DFT results

compound & space group & system & functional & remark & result \\
\hline
CH$_2$CHCCH$_2$* dissociation to CH$_2$CHCCH* + H* at the (211) surface of rhodium & - & - & r²SCAN+rVV10//rev-vdW-DF2 & the same calculation in rev-vdW-DF2 missed its lab check; the slab's lower magnetic state isn't used & E$_a$ from the adsorbed reactant 0.28 eV \\
iridium monosilicide & Pnma & 0.2 at.% excess Si & r²SCAN + transition-state theory with r²SCAN vibrations & this method missed its lab check on diffusion in compounds; the perfect crystal would probably distort at 0 K; a lower path may exist; the crystal distorts easily, so it may depend on the cell; may not be converged with the cell's size & activation energy for net-transport (non-tracer) diffusion of whole formula units along the a axis at 300 °C 3.16 eV; log10 D$_a$ of whole formula units (D$_a$ in cm²/s, net transport along a, not tracer) at 100 °C -45.8; log10 D$_a$ of whole formula units (D$_a$ in cm²/s, net transport along a, not tracer) at 300 °C -30.9; log10 D$_a$ of whole formula units (D$_a$ in cm²/s, net transport along a, not tracer) at 400 °C -26.7; D$_0$ for net transport of whole formula units (not tracer), ∥ a 0.0008 cm²/s; a-axis formula-unit diffusion activation volume for net mass transport, not tracer diffusion 0.74 atomic volumes \\